compound  system  theory  remark  result
a-Ga-Zn-O (cation ratio Ga:Zn = 1:1)  O vacancy holding one H (charge 0; as H on metal; the missing O was bonded to 2 Ga and 1 Zn; nearest metals Ga at 1.9 Å, Ga at 2.0 Å, Zn at 3.4 Å, Ga at 3.7 Å and Ga at 3.7 Å)  r2SCAN  not checked against measurements; a learned potential made the glass; this form is never the stable one in HSE06  standard deviation of the full EPR spectrum due to In, Ga and H hyperfine splittings 2.2 mT; residual In, Ga and H hyperfine-induced ESR width without the dominant nucleus (SD of the full spectrum about its centre) 1.7 mT; spin participation ratio (as a fraction of a cell of about 160 atoms) 0.036
a-Ga-Zn-O (cation ratio Ga:Zn = 2:1)  O vacancy holding one H (charge 0; as H on metal; the missing O was bonded to 2 Ga and 1 Zn; nearest metals Ga at 1.7 Å, Ga at 1.9 Å, Zn at 2.0 Å, Zn at 3.1 Å and Ga at 3.3 Å)  LAK on r²SCAN geometries  not checked against measurements; a learned potential made the glass; it may ionize in a larger cell; this form is never the stable one in HSE06  standard deviation of the full EPR spectrum due to In, Ga and H hyperfine splittings 123.3 mT; residual In, Ga and H hyperfine-induced ESR width without the dominant nucleus (SD of the full spectrum about its centre) 9.6 mT; spin participation ratio (as a fraction of a cell of about 170 atoms) 0.026
a-InGaZnO4 (cooling rate 3 K/ps)  O vacancy with one H 2.5 Å away (charge 0; as H on metal; the missing O was bonded to 3 In; the metals nearest to the vacant site are In at 2.1 Å, In at 2.1 Å, In at 2.2 Å, Zn at 2.9 Å and Ga at 3.5 Å)  r2SCAN  not checked against measurements; a learned potential made the glass; it may ionize in a larger cell; this form is never the stable one in HSE06  standard deviation of the full EPR spectrum due to In, Ga and H hyperfine splittings 159.9 mT; residual In, Ga and H hyperfine-induced ESR width without the dominant nucleus (SD of the full spectrum about its centre) 108.5 mT; spin participation ratio (as a fraction of a cell of about 170 atoms) 0.092
a-In-Ga-O (cation ratio In:Ga = 3:1)  O vacancy (charge +1)  HSE06 on r²SCAN geometries  not checked against measurements; a learned potential made the glass; such forms are almost never the stable ones; most sites may ionize in a larger cell  mean overall electron spin resonance rms line width due to In, Ga and H hyperfine structure across 16 sites 162.5 mT; narrowest overall EPR linewidth (standard deviation) from In, Ga and H hyperfine interactions across 16 sites 64.6 mT; square root of the second central moment of the full In, Ga and H EPR hyperfine pattern, maximum over 16 sites 610.6 mT; SD (1σ) of the rms width of the whole EPR hyperfine pattern (In, Ga and H nuclei, 16 sites) 141.9 mT